Simulation summary

| Crystal | Space group | Method | Remark | Mean altermagnetic splitting in HSE06 [eV] |
|---|---|---|---|---|
| Fe2GeO4F | C2/c | a study of an altermagnet's splitting in HSE06 (with r²SCAN+U's k-mesh correction) | from a coarse k-mesh | 0.213 |
| LiNiCl3 | R3c | a study of an altermagnet's splitting in HSE06 (with r²SCAN's k-mesh correction) | from a coarse k-mesh | 0.018 |
| Ca2RhO4 | Pbam | a test of r²SCAN's magnetic order (no splitting calculated) | - | 0.000 |
| ferric oxide (Fe$_{2}$O$_{3}$) | Cc | a test of r²SCAN+U's magnetic order (no splitting calculated) | - | 0.000 |